Calculated properties

α-arsenic telluride, Re-for-As substitution, on the 4i site with 6 Te neighbours at a mean 2.87 Å | r2SCAN+rVV10 (remark: this charge state isn't settled) | nearest-neighbour Re–As distance, charge state -2 2.44 Å | displacement of Re from the lattice site in charge state -2 0.57 Å